DFT results

Calculations on La1 Rb2 S4 Sc1 in P2/m with r²SCAN (remark: doubtful) yield a mean electron mass of 0.74 electron masses. Calculations on Mg4 S1 Se2 Te1 in P4̄m2 with LDA yield a mean electron mass of 0.19 electron masses. With HSE06, we obtain for AgCa2GaTe4 in I-42m a mean electron mass of 0.22 electron masses. With mTASK, we obtain for Bi2 Ca3 Se6 in R3̄m a mean electron mass of 0.43 electron masses. Calculations on Cs3 Na1 S1 in Pm3̄m with mBJ yield a mean electron mass of 0.36 electron masses. Calculations on ScLu2AlO6 in C2/m with PBEsol yield a mean electron mass of 0.54 electron masses. Calculations on Al3 Ga1 In1 Sb5 in Imm2 with HSE06 yield a mean electron mass of 0.10 electron masses. Calculations on Mg1 O4 Se1 in Pmn2₁ with LDA yield a mean electron mass of 0.48 electron masses.